With hybrid DFT (HSE06), we obtain for Nb2NiOsSn2 (space group I-42d) a computed minimum vertical gap between the valence and conduction bands of 0.91 eV, a computed E$_g$ (with SOC) of 0.57 eV and a computed minimum vertical band gap in the presence of SOC of 0.89 eV.
With hybrid DFT (HSE06), we obtain for ordered Ta$_{0.5}$Nb$_{0.5}$O$_2$ (space group #109) a computed minimum vertical gap between the valence and conduction bands of 1.41 eV, a computed E$_g$ (with SOC) of 1.06 eV and a computed minimum vertical band gap in the presence of SOC of 1.40 eV.
Calculations on Zn$_2$GeO$_4$ (space group #91) with hybrid DFT (HSE06) yield a computed minimum vertical gap between the valence and conduction bands of 3.76 eV and a computed E$_g$ (with SOC) of 3.74 eV. In the lab, Zn2GeO4 (willemite, R-3) shows a band gap of 4.6 eV.
With r²SCAN+rVV10, we obtain for K$_2$BaUTe$_4$ (space group #10) a computed minimum vertical gap between the valence and conduction bands of 0.68 eV.
With hybrid DFT (HSE06), we obtain for C16H13BrO2 (space group P21) a computed minimum vertical gap between the valence and conduction bands of 3.46 eV and a computed E$_g$ (with SOC) of 3.36 eV.
Calculations on TlCaRhF$_6$ (space group #74) with hybrid DFT (HSE06) yield a computed minimum vertical gap between the valence and conduction bands of 3.55 eV, a computed E$_g$ (with SOC) of 3.49 eV and a computed minimum vertical band gap in the presence of SOC of 3.52 eV.
With hybrid DFT (HSE06), we obtain for MnGaBr$_2$F (space group #123) a computed minimum vertical gap between the valence and conduction bands of 2.58 eV.
Calculations on NaLuTe$_2$ (space group #166) with hybrid DFT (HSE06) yield a computed minimum vertical gap between the valence and conduction bands of 3.22 eV, a computed E$_g$ (with SOC) of 1.54 eV and a computed minimum vertical band gap in the presence of SOC of 2.79 eV.